Crystal; Symmetry; Case; Method; Remark; Result
FeZn; P4/mmm; (110) surface, 10.7 Å film; HISS; doubtful: the cells may be in different spin or electronic states, so their differences needn't come from the stated change; "average DOS within approximately ±0.2 eV of the Fermi level 0.240 states/eV per atom; DOS spin polarization near E_F -19.36 %; maximum atom-resolved spin moment 3.089 μB"
Ag₁₅In₄Sn; P4/mmm; neutral indium monovacancy (site 1 of 2), 40 atoms per supercell; LDA; -; average DOS within approximately ±0.4 eV of the Fermi level 0.303 states/eV per atom
Na₂Cu₂ZrS₄; C2/m; (001)-oriented surface, 19.5 Å thin film; HSE06; -; calculated direct band gap 0.956 eV
WMo8; I4/mmm; (101) surface, 8.9 Å film; optPBE-vdW; -; work function 4.06 eV
HfNi₂Si₂; I4/mmm; tin-for-silicon substitution, 1 in every 10 substituted; BEEF-vdW; -; substitutional energy 2.17 eV
Mo₂FeB₂; P4/mbm; gallium-for-boron substitution, 1 in every 12 substituted; r²SCAN; -; "average DOS within approximately ±0.4 eV of the Fermi level 0.477 states/eV per atom; DOS spin polarization near E_F 3.41 %; net spin magnetisation per cell 14.61 μB; maximum atom-resolved spin moment 2.308 μB"
monoclinic Sr₂SiO₄; -; rhenium-for-strontium substitution (17-fold site), 1 in every 16 substituted; r²SCAN+D3(BJ)-ATM; doubtful; calculated largest energy gap near the Fermi level 1.605 eV
ZnTiNb₂O₈; P2; neutral oxygen monovacancy (site 2 of 4), 24-atom simulation cell, with respect to the elemental phases; r²SCAN; -; formation energy 5.63 eV
Pd₂AgZn; Fm3̄m; neutral silver on the palladium site, 32-atom simulation cell, with respect to the elemental phases; r²SCAN; -; formation energy 0.77 eV
KTlO₂; R3̄m; (112̄0)-oriented surface, 3.4 Å thin film; r²SCAN; -; IP 4.68 eV
Li₃Hg₂In₃SeS₇; P1; -; SevenNet-0 (machine-learned potential); -; "polycrystalline transverse sound velocity 1.779 km s⁻¹; Debye temperature from elastic constants 203.6 K"
ScMo₂Al₄; I4/mmm; (101)-oriented surface, 8.2 Å thin film; LDA; -; work function 4.69 eV
Ta₂WMoO₁₁; R3m; two-dimensional structure, 1-layer-thick film; r²SCAN+rVV10; doubtful; IP 9.28 eV
Hf₅S₈; R3̄m; -; MS-PBEl; -; average DOS within approximately ±0.4 eV of the Fermi level 0.308 states/eV per atom
La₄RuIr; Cmmm; (100)-oriented surface, 14.1 Å thin film; HSE06; -; average DOS within approximately ±0.2 eV of the Fermi level 0.414 states/eV per atom
La₂AuCu₂; P4/mbm; neutral copper monovacancy, 30 atoms per supercell; HSE03; -; average DOS within approximately ±0.4 eV of the Fermi level 0.701 states/eV per atom
Hf6CN2; P-31m; neutral N vacancy, 27-atom cell, from the pure elements; PET-OMAD-S (machine-learned potential); -; formation energy 4.53 eV
ordered Sr₀.₅Ca₁.₅AuP; Cm; -; HSE06; -; Debye temperature from elastic constants 200.8 K
AgNi2GaF8; Cmmm; neutral F vacancy (2-fold site), 24-atom cell; r²SCAN+rVV10; -; "calculated largest energy gap near the Fermi level 0.300 eV; calculated energy separation between the highest filled and lowest empty states 0.279 eV"
Ru₃Ga₂Al; Cmmm; (100)-oriented surface, 8.4 Å thin film; PET-OMAD-S (machine-learned potential); -; specific surface energy 1.96 J/m^2
Ti₃RhCo₄Ir₄; P2/m; -; r²SCAN; -; "D_calc 12.95 g/cm^3; b-axis length 3.770 Å; β (conventional cell) 107.6 deg; mean separation ⟨d⟩ between iridium and its 12 closest neighbors 2.672 Å"
NbMo₇; R3̄m; neutral molybdenum on the niobium site, 32-atom supercell, Mo-rich conditions; r²SCAN+SOC; doubtful: it includes the strain energy of another functional's geometry; formation energy -0.04 eV
Ca2Cu7Al3; P2/m; neutral Ca vacancy, 24-atom cell, from the pure elements; LDA; doubtful: it includes the strain energy of another functional's geometry; formation energy 3.36 eV
HfWSi₂C₄; P3m1; germanium-for-carbon substitution (next to 4 Si), 1 in every 16 substituted; r²SCAN; -; average DOS within approximately ±0.4 eV of the Fermi level 0.329 states/eV per atom